Calculated properties

tetragonal SrTiO3 (#140), Sr monovacancy (V(Sr)), charge -1, spin 1/2, about C1 symmetry, nucleus: Sr with 12 O at 2.62 to 2.87 Å, 2.72 Å from the atom with the most spin
functional: HSE06
remark: this charge is never the stable one; some of the distortion may be the host's own; the isotropic part lacks core polarization
isotropic ⁸⁷Sr hyperfine coupling a: 1.84 MHz
axial ⁸⁷Sr hyperfine coupling b (A∥ = a + 2b): -0.01 MHz